- Ti2W2C3 (C2/m), (010) surface, 7.6 Å film: SCAN+rVV10 work function 3.79 eV